Simulation summary

Calculations on a substitutional palladium impurity at the zirconium site in monoclinic O2Zr [P21/c] (net spin moment: 1 μB for charge -1, 0 μB for charge -2, metastable defect configuration for charge -2) with DD-r2SCAN (remark: a lower electronic state was found) yield a configuration-coordinate difference ΔQ between the q = -1 and q = -2 equilibrium geometries of 2.14 amu^½ Å and a max. atomic displacement, -1/-2 of 0.27 Å.
Calculations on the fluorine–boron complex (F_i–B_C) in 4H-CSi (4H polytype, charge +2, Cs symmetry, local vibrational mode: the 2nd highest of 2, an asymmetric Si-B-Si stretch) with r2SCAN yield a fraction of the mode's kinetic energy localized on the defect's B atom of 0.75, a kinetic energy fraction of the mode localized on the larger contributor of the 2 Si neighbors at 1.90 Å from the defect B of 0.11, a mode KE fraction on one Si at 1.90 Å from defect B (lower of 2 values) of 0.10 and an angle between the c axis and the displacement of the defect B atom of 89 deg.
With r2SCAN, we obtain for a Zn atom (bonded to 4 O at 1.89 to 2.25 Å) in amorphous Ga-Zn oxide (Ga:Zn = 2:1) (defect-free, quenched sample 7) (remark: such values missed their lab check; a learned potential made the glass) an electric quadrupole interaction constant C_Q(⁶⁷Zn) of 41.7 MHz and an asymmetry ηQ of the quadrupole coupling tensor of 0.60.
With r2SCAN, we obtain for an O atom (bonded to 1 In and 2 Ga at 1.86 to 2.22 Å) in amorphous indium gallium oxide with an atomic In:Ga ratio of 2:1 (defect-free quenched configuration #8) (remark: such values missed their lab check; a learned potential made the glass) an oxygen-17 quadrupolar coupling C_Q of 4.91 MHz and an asymmetry ηQ of the quadrupole coupling tensor of 0.49.
Calculations on the aqueous cleavage of the Si-Ge bond of Si(GeH3)(OH)2-GeH3 (a cluster model of SiGe) by HF (2 further explicit waters, etchant at 1 mol/L, an alternative to the lowest path found, associative path) with PBE0-D3(BJ)/SMD//B3LYP-D4 (remark: this method missed its lab check; ωB97M-V's barriers for Ge and SiGe are far above those from measured etch rates) yield a Gibbs energy of activation at 25 °C taken as the largest increase from the reactants or any preceding minimum of 72.9 kJ mol⁻¹.
Calculations on Si3Ge (P-4m2) with Sn on 1.04% of the Si sites (3.8×10²⁰ cm⁻³) (ordered alloy, periodic array of neutral dopants, site beside 2 Si and 2 Ge, at the undoped r2SCAN lattice, site symmetry mm2, no spin-orbit coupling) with r2SCAN (remark: not checked against measurements; another form is close in energy, and other methods may prefer it) yield a folding-corrected conduction band slope dE/dk relative to the undoped band's, at the energy one electron per dopant would fill up to of 1, a spectral weight retained by the unfolded CB at the energy that one electron per dopant would fill it to of 99 %, a contribution of tin orbitals to the conduction band at the hypothetical Fermi surface for one electron per dopant of 0.8 % and a fraction of the conduction band on the replaced host atom prior to doping, at the filling level for one electron per dopant of 0.7 %.
Calculations on a C atom (in CH3O; bonded to 3 H and O) of the adsorbed product of the step MeOH → OMe* + H* (MeOH dissociates at a bond to H) on bare InAs(110) surface (adsorbate coverage of 0.64 per nm²) with r2SCAN+rVV10 (remark: the product may have lower forms) yield a d(C–H) of 1.10 Å, a d(C–O) of 1.41 Å and a height h above the top non-H atom of the adsorbate-free slab of 2.3 Å.
Calculations on an O vacancy near the interface of SiO2 on the polar faces of 4H-SiC (5.2 Å into the amorphous SiO2 from interface 1, the Si face, (0001), of 4H-SiC against SiO2, total charge 0, reaction: Si-Si + NH3 → Si-NH2 + H-Si) with r2SCAN+rVV10 (remark: one path at one site in one model; an end point may not be fully relaxed; not checked against measurements) yield an energy of the final state with respect to the neutral site plus free NH3 of -1.73 eV.